LiAg2ScBi2 [C2/m, No. 12] was studied in PBEsol (remark: doubtful: the cell and its end members may not have kept one structure), where its E_mix (ref. Li3ScBi2 and Ag3ScBi2, both P-3m1) equals -20.68 meV per atom.